- TaV$_2$Al [P4/mmm]: r²SCAN unsigned on-site spin magnetic moment (V, w/ SOC) 1.93 μB
- RbSrNpBr$_6$ [P-31c]: r2SCAN+rVV10 unsigned on-site spin magnetic moment (Np, w/ SOC) 3.64 μB, net spin moment with SOC 3.88 μB per formula unit
- UGeO$_4$ [I4$_1$/amd]: r2SCAN+U unsigned on-site spin magnetic moment (U, w/ SOC) 1.57 μB
- BaMnNpO$_5$ [C2/c]: r2SCAN+U unsigned on-site spin magnetic moment (Mn, w/ SOC) 3.96 μB, unsigned on-site spin magnetic moment (Np, w/ SOC) 1.09 μB, net spin moment with SOC 5.94 μB per formula unit
- Na3PuBr6 [R3]: r2SCAN+rVV10 unsigned on-site spin magnetic moment (Pu, w/ SOC) 4.63 μB, net spin moment with SOC 4.86 μB per formula unit
- Gd$_2$Ir$_2$Be [Immm]: r²SCAN unsigned on-site spin magnetic moment (Gd, w/ SOC) 7.07 μB, net spin moment with SOC 14.49 μB per formula unit
- Li$_2$MnNpO$_6$ [R3]: r²SCAN unsigned on-site spin magnetic moment (Mn, w/ SOC) 2.48 μB, unsigned on-site spin magnetic moment (Np, w/ SOC) 1.00 μB, net spin moment with SOC 3.94 μB per formula unit
- Sc9HfZr2 [P4/mmm]: r²SCAN unsigned on-site spin magnetic moment (Hf, w/ SOC) 0.50 μB
- VPd$_5$Au$_4$ [P4/mmm]: r²SCAN unsigned on-site spin magnetic moment (V, w/ SOC) 1.64 μB
- NiPd2Pt6 [C2/m]: r²SCAN unsigned on-site spin magnetic moment (Ni, w/ SOC) 1.09 μB, unsigned on-site spin magnetic moment (Pd, w/ SOC) 0.14 μB, unsigned on-site spin magnetic moment (Pt, w/ SOC) 0.22 μB, net spin moment with SOC 2.57 μB per formula unit
- CsCuICl$_6$ [P1]: r2SCAN+rVV10 unsigned on-site spin magnetic moment (Cu, w/ SOC) 0.55 μB, net spin moment with SOC 1.00 μB per formula unit
- HfZr$_2$Fe$_4$As$_4$ [Pm]: r²SCAN unsigned on-site spin magnetic moment (Fe, w/ SOC) 2.60 μB